the reaction Ru(CH3)Cp(CO)2* + H* → Ru(CH3)(CO)2* + CpH* on Ru(0001) was studied in optB88-vdW//rev-vdW-DF2 (remark: this method puts whole depositions too far uphill), where its ΔE_rxn (species adsorbed separately) equals -0.28 eV.